When SrCaNb2O6 (Fm-3m) is calculated with GGA-PBEsol, the formation energy is -2.9 eV per atom.
We ran r²SCAN on Sn₄Ru₆YLa (No. 191) (remark: doubtful: it includes the strain energy of another functional's geometry) and found that its formation energy is -0.2 eV per atom.
We ran SevenNet-l3i5 (machine-learned potential) on Ru₂AsSi (No. 225) and found that its formation energy is -0.2 eV per atom.
We ran GGA-PBEsol on paraelectric NbLiO₃ and found that its formation energy is -2.6 eV per atom. Experimentally, NbLiO3 (hexagonal, R3c) has a formation enthalpy of -1365.2 kJ/mol (298 K).
When HfMoN2 (P-6m2) is calculated with MACE-MPA-0 (machine-learned potential) (remark: doubtful: it relaxed to a cell whose proportions differ from the given one's by over 8%), the formation energy is -0.9 eV per atom.
We ran revTPSS on fluorite-type MgF₂ and found that its formation energy is -3.4 eV per atom. Measurements on MgF2 (P42/mnm) find a formation enthalpy of -1124.2 kJ/mol (298 K).
When SnGe₃O₈ (No. 5) is calculated with GGA-PBE, the formation energy is -1.4 eV per atom.
We ran revPBE on Au₈PdMg₃ (No. 115) (remark: doubtful: it includes the strain energy of another functional's geometry) and found that its formation energy is -0.2 eV per atom.
We ran GGA-PBE on NiFe₁₀TiTm (No. 44) and found that its formation energy is -0.1 eV per atom.
We ran GGA-PBE on TaBi₂PO₈ (No. 8) and found that its formation energy is -1.8 eV per atom.
When CoMn₄P (No. 124) is calculated with MACE-MPA-0 (machine-learned potential), the formation energy is -0.1 eV per atom.
We ran revTPSS on KScH₂F₂ (No. 160) (remark: doubtful: it includes the strain energy of another functional's geometry) and found that its formation energy is -1.9 eV per atom.